Within r2SCAN meta-GGA, the V_Ni⁰ defect in tetragonal Mo1 Ni2 Pt1 in I4/mmm (32-site supercell) is found to have a mean outward shift of the defect site's first shell of neighbours of -0.025 Å and a largest shift of a host atom of 0.070 Å. The V_Al⁰ defect (site 4 of 5) in tetragonal Ag1 Al7 La2 in P4mm (40-site supercell) was studied in r2SCAN meta-GGA, where its mean outward shift of the defect site's first shell of neighbours equals -0.240 Å and its largest shift of a host atom equals 0.291 Å. Within r2SCAN meta-GGA, the V_Ag⁰ defect (next to 6 Ag and 6 Al) in monoclinic Ag5 Al7 in P2/m (24-site supercell) is found to have a mean outward shift of the defect site's first shell of neighbours of -0.054 Å and a largest shift of a host atom of 0.137 Å. Within r2SCAN meta-GGA, a neutral Rh vacancy in Rh2PtSn in P4/mmm (32-atom cell) is found to have a mean outward shift of the defect site's first shell of neighbours of -0.021 Å and a largest shift of a host atom of 0.093 Å. Within r2SCAN meta-GGA, a neutral Ba vacancy in BaCa3Pd in Pm-3m (40-atom cell) is found to have a mean outward shift of the defect site's first shell of neighbours of -0.075 Å and a largest shift of a host atom of 0.075 Å. Within DFT (PBEsol), a neutral Ce-on-Ga antisite (next to 5 Ga) in CePdGa6 in P4/mmm (32-atom cell) is found to have a mean outward shift of the defect site's first shell of neighbours of 0.312 Å and a largest shift of a host atom of 0.793 Å. Within HSE06 hybrid DFT, a neutral Se vacancy (site 4 of 5) in Pb2Se5 in P1 (35-atom cell) is found to have a mean outward shift of the defect site's first shell of neighbours of 0.468 Å and a largest shift of a host atom of 0.644 Å. Within r2SCAN meta-GGA, a neutral Nb vacancy (next to 4 Nb and 4 Ti) in TiNb3 in Fm-3m (32-atom cell) is found to have a mean outward shift of the defect site's first shell of neighbours of -0.166 Å and a largest shift of a host atom of 0.242 Å.